DFT results

At the r2SCAN level, a (210) slab of ordered RuGa$_{0.5}$Al$_{0.5}$ (Fm$\bar{3}$m, #225) shows a surface energy of 2.4 J/m².
At the r2SCAN level, a (110) slab of ordered ZnSe$_{0.5}$S$_{0.5}$ (I$\bar{4}$2d, #122) shows a surface energy of 0.5 J/m².
According to r2SCAN, a (110) slab of BeO$_4$Zn$_3$ (Pmn2$_1$, #31) has a surface energy of 1.2 J/m².
At the r2SCAN level, a (201) slab of Al$_3$VZr$_2$ (Cmcm, #63) shows a surface energy of 2.0 J/m².
At the r2SCAN level, a (110) slab of Be$_6$Ge$_5$P$_{12}$Pb (P1, #1) (remark: may be polar) shows a surface energy of 1.1 J/m².
At the r2SCAN level, the (1-10) surface of CaYAlHfO6 (P-1) shows a surface energy of 1.6 J/m².
According to r2SCAN, a (112) slab of Pt$_3$Sb (I4/mmm, #139) has a surface energy of 1.1 J/m².
According to r2SCAN, a (011) slab of CaLaLiO$_6$W (P$\bar{1}$, #2) has a surface energy of 0.8 J/m².
According to r2SCAN, a (010) slab of Br$_6$Cd$_3$Li$_6$Mg$_2$Te$_6$Zn (Pm, #6) has a surface energy of 0.2 J/m².
At the r2SCAN level, the (001) surface of ScMoGe (I4/mmm) shows a surface energy of 1.1 J/m².
According to r2SCAN, a (0001) slab of Au$_6$Bi$_4$FeHgSb$_{12}$ (R$\bar{3}$, #148) has a surface energy of 0.5 J/m².
According to r2SCAN, the (100) surface of MgCuAs (F-43m) has a surface energy of 0.9 J/m².
According to r2SCAN+rVV10, a (101) slab of ordered MgTe$_{0.75}$S$_{0.25}$ (Pmm2, #25) has a surface energy of 0.6 J/m².
According to r2SCAN, a (021) slab of Fe$_2$La$_3$Sb$_6$ (P2$_1$/m, #11) has a surface energy of 0.7 J/m².
According to r2SCAN, a (02$\bar{2}$1) slab of LiNi$_2$Sn$_2$ (P$\bar{3}$m1, #164) (non-spin-polarized) has a surface energy of 1.1 J/m².
At the r2SCAN level, a (100) slab of Pt$_4$Rh (I4/m, #87) shows a surface energy of 2.1 J/m².